Computed values

formula & space group & method & remark & enthalpy of mixing ΔH$_{mix}$ from the I$\bar{4}$2d end members MgSiAs$_{2}$ and BeSiAs$_{2}$ [meV atom⁻¹] \\
\hline
MgBeSi2As4 & I-4 & HSE06 & doubtful: it includes the strain energy of another functional's geometry & 48.39 \\